| compound | symmetry | theory | optimally tuned short-range exact-exchange fraction [%] | mean-square spread of the Wannier orbital chosen for optimal tuning [Å²] |
|---|---|---|---|---|
| W₄B₄Se₁₁S | P3̄m1, No. 164 | an optimally tuned hybrid (PBE-based) | 6.8 | 4.16 |